1. FeAlO4 (No. 14): BEEF-vdW (remark: not the ground state) net moment 0.5 μB per atom
2. SbNS2F6 (No. 12): B3LYP calculated band gap 4.0 eV
3. Sc4GeAsTe2 (No. 10): r2SCAN elastic Debye temperature 357.8 K
4. ScNaV2O7 (No. 5), at the lattice parameters of ScAgV2O7: DD-r2SCANH calculated smallest direct gap 5.756 eV
5. MgZrCoIn (No. 216), at the lattice parameters of MgZrIrIn: r2SCAN+rVV10 (remark: doubtful) largest spin moment on one atom 0.000 μB
6. HfAgF6 (No. 139): LDA density of states within about 0.4 eV of the Fermi level 0.510 states/eV per atom
7. MgMn2NbO6 (No. 1): PBEsol transverse speed of sound in a polycrystal 3.533 km/s, elastic Debye temperature 534.8 K
8. Pd2Si (No. 225): PET-OMat-S (machine-learned potential) (remark: without LO-TO splitting) top optical phonon 307 cm⁻¹
9. Mg3V2S8 (No. 166): PBEsol+DMFT largest lasting moment of a d shell in the paramagnet 0.065 μB, largest instantaneous moment of a d shell 1.725 μB
10. TaWSi2 (No. 166): r2SCAN+SOC calculated band gap 0.0 eV
11. ScIn3AlN5 (Imm2), +3% biaxial strain in the (001) plane: MACE-MPA-0 (machine-learned potential) volume 15 Å³ per atom
12. V2MoSe2Te4 (P3m1): rev-vdW-DF2 energy of formation -0.4 eV per atom
13. epsilon-Bi2O3, under biaxial strain of -3.6% in the (001) plane: HSE12 calculated band gap 3.3 eV [measured: unstrained Bi2O3 (α, P21/c): band gap 2.84 eV (powder)]
14. Pb4SSe2Te (No. 166), R3m ordering, 40% unlike pairs: HSE06 density 7.970 g/cm³, mean distance to the nearest neighbour 3.076 Å
15. Ba2AgCd4Al3 (No. 115): BEEF-vdW volume 27 Å³ per atom
16. Y3As4 (No. 220): PET-OMat-S (machine-learned potential) lowest optical phonon at the zone centre (negative if imaginary) 23.54 cm⁻¹
17. CaGa2Bi2 (P63/mmc): PBEsol energy of formation -0.3 eV per atom
18. Sc3Ir2Hg3 (No. 189), at the lattice parameters of Sc3Ir2Ag3: HSE06 density of states within about 0.2 eV of the Fermi level 0.442 states/eV per atom, shear modulus (Hill average) 58.96 GPa, Young's modulus (Hill average) 154.9 GPa, elastic constant C11 230.1 GPa, elastic constant C12 119.0 GPa, elastic constant C13 84.24 GPa
19. Al5GaN5As (P1): PBEsol volume 12 Å³ per atom
20. Rb2Ag2HfSe4 (No. 21), at the lattice parameters of Rb2Ag2HfS4: GW (G0W0@HSE06) calculated band gap 3.1 eV
21. alpha-CF4, under 3 GPa pressure: r2SCAN+D4 mean electron mass 0.65 electron masses
22. W2CrS4Se2 (No. 156): rev-vdW-DF2 volume 19 Å³ per atom
23. ZnHg2S2Se (C2): r2SCAN+rVV10 calculated band gap 1.3 eV
24. Co4Pt3 (Imm2): PET-OMat-S (machine-learned potential) (remark: without LO-TO splitting) top optical phonon 240 cm⁻¹